Computed values

According to r²SCAN+rVV10, the reaction Se-Se + HCl → Se-Cl + H-Se of one molecule with one Se-Se bond in amorphous As2Se3 (at one 2.33 Å bond picked as typical, with the attacked Se bonded to 1 Se and 1 As, and the leaving Se to 1 Se and 1 As at an angle of 108° to the bond) (remark: a learned potential made the glass; includes a settling of the glass itself) has a ΔE_ZPE for the reaction (starting from the free gas and the empty glass) of 0.04 eV.
At the binary-encounter-Bethe (BEB) theory on G0W0 levels//ωB97X-D3(BJ) level, gaseous SnH2(OMe)2 (name: dihydridodimethoxotin) (remark: not checked against measurements) shows an electron-impact total ionization cross section (TICS) at 100 eV of 13.9 Å², an electron-impact total ionization cross section (TICS) at 200 eV of 11.2 Å², an electron-impact total ionization cross section (TICS) at 500 eV of 6.60 Å² and an electron-impact total ionization cross section (TICS) at 1000 eV of 4.01 Å².
At the HSE06 ΔSCF on r²SCAN+rVV10 geometries level, a C atom (bonded to H, 2 C and Zr; one of 5 alike) of intact adsorbed ZrCp(NMe2)3 on bare monoclinic HfO2(-111) (coverage 0.76 per nm²) (remark: not checked against measurements) shows a carbon 1s core-level binding-energy shift relative to carbon bonded to H, 2 carbon and Zr in gaseous cyclopentadienyltris(dimethylamino)zirconium of -0.09 eV.
At the HSE06 on r²SCAN geometries (VASP) level, Ca on B's site at the coherent twin boundary on (111) in BAs (space group F-43m) (a rotation twin, charge -1, relative to its site in the bulk on the polar fault's lower-energy side) (remark: not checked against measurements; a lower structure may be missing; uncertain by about 0.005 eV from the potential step across the fault) shows a site energy at 1.1 Å from the fault center toward the anion face (hexagonal stacking) of -0.089 eV and a segregation energy in a cubic-stacked layer 1.7 Å from the fault centre towards the cation face of -0.586 eV.
According to r²SCAN with semicore states, an O atom (bonded to 4 Ga at 1.82 to 2.24 Å) in non-crystalline Ga-Zn oxide of metal composition Ga:Zn = 2:1 (defect-free, quenched sample 5) (remark: such values missed their lab check; a learned potential made the glass) has a ¹⁷O quadrupole coupling constant (C_Q) of 3.17 MHz.
At the r²SCAN+rVV10 level, the reaction O-H* + Zr(NMe2)4 → O-Zr(NMe2)3* + HNMe2 (first ligand exchange) on hydroxylated monoclinic ZrO2(-111) with 2.3 terminal OH, 2.3 bridging OH and 2.3 H2O per nm² (1.33 nm² cell) (remark: not checked against measurements; other bonds change too) shows an energy of adsorption before reaction, with negative values for bound states of -1.66 eV, a reaction energy from separated reactants to separated products of -2.05 eV and an E(adsorbed products) − E(separated reactants), before desorption of -1.92 eV.
At the r2SCAN level, a Si vacancy near the interface of nitrided SiO2 on Si0.75Ge0.25(110) strained to Si (2.7 Å into the Si0.75Ge0.25 from interface 1, at a site bonded to 2 Ge + 2 Si, Fermi level at the VBM of Si0.75Ge0.25, against Si) (remark: one site in one model; a nearby site is lower; a lower state of another sort isn't counted; includes a wider rearrangement of the stack; its rebonding leaves an atom further out short of a bond; not converged with the cell's size; not checked against measurements) shows an E_f (q = +2) of 3.80 eV and an E_f (q = +1) of 3.14 eV.
According to LAK on r²SCAN geometries, an O atom (bonded to 3 Ga at 1.85 to 2.02 Å) in non-crystalline Ga-Zn oxide of metal composition Ga:Zn = 5:1 (defect-free, quenched sample 3) (remark: such values missed their lab check; a learned potential made the glass) has a ¹⁷O quadrupole coupling constant (C_Q) of 4.63 MHz.
According to r2SCAN, an additional zinc atom in the amorphous Ru46W28N26 matrix (relaxed from the largest voids, mean over sites) (remark: this method missed its lab check; a learned potential made the glass; the glass settled further at some sites; single hops understate the barrier to diffusion) has a minimum single-hop barrier of 1.35 eV.
At the r2SCAN level, tetragonal NbAl3 (space group I4/mmm, tetragonal) (D022 structure, in tension along [001], other stresses relaxed) shows a volumetric strain at a tensile strain of 1% of 0.7 %, a volumetric strain at a tensile strain of 2.5% of 1.9 %, a volumetric strain at a tensile strain of 5% of 3.9 %, a volumetric strain at a tensile strain of 7.5% of 5.9 %, a volumetric strain at a tensile strain of 10% of 8.1 % and a volumetric strain at a tensile strain of 12.5% of 10.3 %.
According to rev-vdW-DF2 on r²SCAN+rVV10 geometries, a lone B atom on free-standing 2D h-BN with a 6-atom ring vacancy, the pore rim of 6 atoms each carrying one H (remark: r2SCAN+rVV10 missed the one such barrier measured; bonds of the sheet break open; changing places with one of the sheet's atoms may be far easier; partly strain, at r2SCAN+rVV10's lattice constant) has a TS energy for crossing the sheet (free-atom reference) of -0.21 eV and a transmission transition-state energy referenced to the adsorbed atom on the undefected layer of 0.45 eV.
At the LAK on r²SCAN geometries level, an O atom (bonded to 1 In and 2 Ga at 1.78 to 2.14 Å) in non-crystalline In-Ga oxide of metal composition In:Ga = 1:1 (defect-free, quenched sample 8) (remark: such values missed their lab check; a learned potential made the glass) shows a ¹⁷O quadrupole coupling constant (C_Q) of 5.59 MHz.
At the PBEsol level, the band of the bend of OH bonded to Hf (the higher in wavenumber of 2 such; one mode per cell) at the reacting site before the step O-HfCl(OH)2* + H2O → O-Hf(OH)3* + HCl (earlier: HfCl4 binds at O-H and loses Cl as HCl, then H2O replaces the grafted group's Cl with OH, releasing HCl (twice)) on low-cristobalite SiO2(101) (single-silanol coverage: 4.9 nm⁻²) (1.6 nm² cell) (remark: such values missed their lab check in r2SCAN+rVV10; less sure, as it couples to atoms that were held) shows a ν̃_harm of 731 cm⁻¹.
At the rev-vdW-DF2 level, a 5-atom Co cluster on monolayer MoTe2 (lowest form found, unreacted with the surface) (remark: the same calculation in r2SCAN+rVV10 missed its lab check; an atom lies within the surface; rests on an intact structure that is metastable against reacting with the surface) shows an E/atom above the bulk metal of 1.90 eV and an Eb = (E_slab + n E_atom − E_cluster/slab)/n of 3.27 eV.
According to r²SCAN molecular dynamics, one impact of a neutral 25 eV Kr atom on bare Ru(0001) surface (incident along the normal, on a line that passes 0.77 Å from Ru at the top and 1.30 Å from Ru 2.0 Å below the top, slab at 0 K, depths below the host's highest atom, negative above it) (remark: one trajectory, not a mean) has a nearest-neighbor distance of the projectile at t = 53.8 fs of 2.15 angstrom, a nearest-neighbor distance of the projectile at t = 78 fs of 2.33 angstrom, a nearest-neighbor distance of the projectile at t = 97.4 fs of 2.76 angstrom, a nearest-neighbor distance of the projectile at t = 117.1 fs of 3.19 angstrom, a nearest-neighbor distance of the projectile at t = 155.4 fs of 4.07 angstrom and a nearest-neighbor distance of the projectile at t = 174.5 fs of 4.60 angstrom.
At the HSE06 on r²SCAN+rVV10 geometries level, tetragonal (P42/nmc) ZrO2 with Al on 12.5% of the cation sites and compensating vacancies on 3.12% of the O sites (clamped to the polar phase's (001) plane at -2% biaxial strain, in its own lowest orientation, one quasi-random Zr28Al4O62 cell) (remark: the same calculation in r2SCAN+rVV10 missed its lab check; the polar phase is strongly distorted; the tetragonal cell is distorted, and is tetragonal only on average) shows an energy relative to the polar orthorhombic Pca2_1 film of -27.6 meV per formula unit.